DFT results

ωB97M-V//ωB97X-D3(BJ) run on gaseous SnH3F, name: fluorotrihydridotin finished: Sn(5p) character of the attached electron's orbital at the anion's equilibrium geometry = 51 %, Sn(5s) character of the attached electron's orbital at the anion's equilibrium geometry = 18 %, H(1s) character of the attached electron's orbital at the anion's equilibrium geometry = 16 %, F(2p) character of the attached electron's orbital at the anion's equilibrium geometry = 10 %, rms radius of the added electron's orbital at the anion equilibrium geometry = 2.0 Å
RPBE//rev-vdW-DF2 run on the reaction Al(CH3CH(CH2)CH3)Cl* → AlCl* + CH3CH(CH2)CH3* on Al/Co-terminated CoAl(110) finished: forward barrier E_a,fwd, referenced to the adsorbed reactant = 0.57 eV
LAK ΔSCF on r2SCAN geometries run on amorphous In-Ga-Zn oxide (In:Ga:Zn = 10:1:1), In atom (neighbours O at 2.02, 2.09, 2.10 and 2.11 Å; nearest metal Zn at 3.36 Å; 2.11 Å from the defect) at an O vacancy (charge +2; the missing O was bonded to 3 In; nearest metals In at 2.1 Å, In at 2.3 Å, In at 2.5 Å, In at 2.9 Å and In at 3.4 Å) (remark: not checked against measurements; a learned potential made the glass; without the cell's charged background, about 0.2 eV higher per unit of positive charge) finished: core-electron binding energy shift ΔCEBE of In 3d from the In mean in the defect-free film = 0.65 eV
ωB97X-D3(BJ) run on gaseous Pt(CO)2(PF3), name: dicarbonyl(trifluorophosphine)platinum finished: distance from central Pt to ligand C = 1.950 Å, Pt-P internuclear distance = 2.209 Å, C–Pt–C valence angle = 125 °, smallest C–Pt–P bond angle = 117 °, max. bond angle C-Pt-P = 118 °